Simulation summary

amorphous Al2O3 on an amorphous InGa3Zn2O8 substrate, added S atom (bonded to 1 O at 1.67 Å, 1 Al at 2.32 Å, 1 Zn at 2.55 Å and 1 In at 2.64 Å; 1.4 Å into the amorphous InGa3Zn2O8 from the interface) at an O vacancy with added S (charge +2; 1.4 Å into the amorphous InGa3Zn2O8 from the interface) in a stack by r2SCAN ΔSCF on HSE06 geometries (remark: atoms' shifts narrowly missed their lab check; one small model of the interface; includes a wider rearrangement of the stack; an unsure alignment; atoms move off their sites) => S 2p3/2 core-electron binding energy (CEBE) relative to E_v of amorphous InGa3Zn2O8, after one-point calibration to experiment 162.20 eV
pristine TiN(100), S atom (bonded to Ti of the surface) of adsorbed atomic S, θ = 0.86 nm⁻² by RPBE ΔSCF on r2SCAN+rVV10 geometries (remark: its lab check passed, but had no case like this; a bond of the surface opens) => S 2p3/2 BE (vs. E_F, one-point calibration to experiment) 159.98 eV